formula	symmetry	system	theory	DOS within ~0.4 eV of E_F [states/eV per atom]	spin polarization ratio near the Fermi energy [%]	largest atomic spin magnetic moment [μB]
Zr₃VO₈	Pm3̄m	4 GPa	DFT (r2SCAN)	0.217	97.96	0.977